a-In-Ga-O (cation ratio In:Ga = 2:1), O atom (bonded to 3 In and 1 Ga at 1.90 to 2.44 Å), defect-free quenched configuration #1 by r²SCAN with semicore states (remark: such values missed their lab check; a learned potential made the glass) -> ¹⁷O quadrupolar coupling constant C_Q -2.62 MHz
non-crystalline In–Ga–Zn oxide with [In]:[Ga]:[Zn] = 1:1:2, O atom (bonded to 2 In and 2 Zn; 3.97 Å from the defect) at an O vacancy (charge 0; the missing O was bonded to 2 Ga and 1 Zn; nearest metals Ga at 1.4 Å, Ga at 1.4 Å, Zn at 2.1 Å, In at 3.1 Å and Zn at 3.2 Å) by LAK on r²SCAN geometries (remark: such values missed their lab check; a learned potential made the glass) -> ¹⁷O quadrupolar coupling constant C_Q -1.79 MHz
InGaZnO4 (amorphous, low density, 4.75 g/cm³), O atom (bonded to 1 In, 1 Ga and 1 Zn at 1.81 to 2.06 Å), defect-free quenched configuration #6 by r2SCAN (remark: such values missed their lab check; a learned potential made the glass) -> ¹⁷O quadrupolar coupling constant C_Q 6.36 MHz, asymmetry parameter of the nuclear quadrupole interaction 0.24
non-crystalline In–Ga–Zn oxide with [In]:[Ga]:[Zn] = 1:3:6, O atom (bonded to 4 Zn; 2.87 Å from the defect) at interstitial H (charge +1; as a hydroxyl; nearest metals Zn at 2.4 Å, Zn at 2.5 Å, Zn at 2.6 Å, Zn at 2.8 Å and Zn at 2.9 Å) by LAK on r²SCAN geometries (remark: such values missed their lab check; a learned potential made the glass; includes a lasting rearrangement of the glass) -> ¹⁷O quadrupolar coupling constant C_Q 1.48 MHz
a-Ga-Zn-O (cation ratio Ga:Zn = 5:1), O atom (bonded to 3 Ga at 1.84 to 1.89 Å), defect-free quenched configuration #2 by r2SCAN (remark: such values missed their lab check; a learned potential made the glass) -> ¹⁷O quadrupolar coupling constant C_Q 6.41 MHz, asymmetry parameter of the nuclear quadrupole interaction 0.12
a-In-Zn-O (cation ratio In:Zn = 1:5), O atom (bonded to 4 Zn; 3.61 Å from the defect) at interstitial H (charge +1; as a hydroxyl; nearest metals Zn at 2.4 Å, Zn at 2.4 Å, Zn at 2.4 Å, Zn at 2.5 Å and Zn at 2.5 Å) by r2SCAN (remark: such values missed their lab check; a learned potential made the glass) -> ¹⁷O quadrupolar coupling constant C_Q -2.54 MHz, asymmetry parameter of the nuclear quadrupole interaction 0.73
a-In-Zn-O (cation ratio In:Zn = 1:3), O atom (bonded to 4 Zn at 1.92 to 2.02 Å), defect-free quenched configuration #1 by r2SCAN (remark: such values missed their lab check; a learned potential made the glass) -> ¹⁷O quadrupolar coupling constant C_Q 2.10 MHz, asymmetry parameter of the nuclear quadrupole interaction 0.67
a-In-Ga-O (cation ratio In:Ga = 1:1), O atom (bonded to 3 Ga; 2.83 Å from the defect) at an O vacancy holding one H (charge -1; as H on metal; the missing O was bonded to 2 In and 1 Ga; nearest metals Ga at 1.7 Å, In at 2.3 Å, In at 2.4 Å, Ga at 3.1 Å and In at 3.2 Å) by HSE06 on r²SCAN geometries (remark: such values missed their lab check; a learned potential made the glass; metals trap two of the electrons, and in HSE06 such forms are almost never as stable as charge +1) -> ¹⁷O quadrupolar coupling constant C_Q 5.67 MHz